Simulation summary

Task: estimate the r2SCAN on HSE06 geometries result for Ca substituting for Hf paired with F substituting for O in monoclinic hafnium(IV) oxide (charge 0, spin 1/2, on the O site with 3 Hf at a mean 2.08 Å, about C1 symmetry, nucleus: Hf with 7 O at 1.98 to 2.30 Å, 2.12 Å from the atom with the most spin) (remark: this charge is never the stable one).
Answer: spin-up minus spin-down electron count in the atom's Voronoi cell -0.011 electrons